DFT results

With r2SCAN, we obtain for polar orthorhombic (Pca21) Hf0.5Zr0.5O2 with Ba on 3.12% of the cation sites and compensating vacancies on 1.56% of the O sites ((111) film at +1% biaxial strain, one quasi-random Zr16Hf15BaO63 cell, single domain, axis 1 the long one and 3 along the polarization as counted from fluorite) (remark: not checked against measurements) a piezoelectric tensor component e33 of -1.33 C/m2, a piezoelectric tensor component e31 of -2.28 C/m2, a piezoelectric tensor component e32 of -1.84 C/m2, a piezoelectric tensor component e15 of -0.42 C/m2 and a piezoelectric tensor component e24 of 0.56 C/m2. With HSE06, we obtain for Sc/Ta co-substituted Pca2₁ Hf0.5Zr0.5O2 (Sc on 6.25% of cation sites, Ta on 6.25% of cation sites) (fully relaxed, one Hf14Zr14Sc2Ta2O64 special quasirandom structure (SQS), single-domain, x_1 along the long axis and x_3 along P, with P referenced to fluorite) (remark: not checked against measurements) a piezoelectric tensor component e33 of -1.36 C/m2, a piezoelectric tensor component e31 of -2.14 C/m2, a piezoelectric tensor component e32 of -1.60 C/m2, a piezoelectric tensor component e15 of -0.36 C/m2 and a piezoelectric tensor component e24 of 0.58 C/m2.